{"formula": "tetragonal MgNi₂Si₂ (001)", "sg": "I4/mmm", "case": "spin-unpolarized", "xc": "r2SCAN meta-GGA", "surface energy [J/m2]": 1.43}
{"formula": "monoclinic Ag₈Hg₃HfSn₃TcTe₈Se₈ (001)", "sg": "C2", "xc": "r2SCAN+rVV10", "surface energy [J/m2]": 0.33}
{"formula": "MgRh2IrSnGe", "sg": "Pnma", "case": "(111) surface", "xc": "r2SCAN meta-GGA", "surface energy [J/m2]": 1.44}
{"formula": "tetragonal Ga₃₂As₈P₂₃N (101)", "sg": "P-42m", "xc": "r2SCAN meta-GGA", "surface energy [J/m2]": 0.83}